Calculated properties

crystal & case & method & remark & result \\
\hline
second intermediate in the aqueous cleavage of the Si-N bond of Si(NHSiH3)(NH2)2-NHSiH3 (a cluster model of silicon nitride) by HF with HCl & 3 further explicit waters, etchant at 1 mol/L, its parts already together, associative path; at this point: adduct & B3LYP-D4/C-PCM & - & internuclear distance of the scissile Si–N bond to the leaving group 1.814 angstrom \\
SiO2 on Si(001) & Si dangling bond (backed by three Si, a centre of the Pb family) near the interface, 0.9 Å into the Si from interface 1, total charge 0, reaction: Si• + H2 → Si-H + H & HISS & one path at one site in one model; the same calculation in HSE06 missed its lab check & energy of the separated products relative to the separated reactants 0.99 eV \\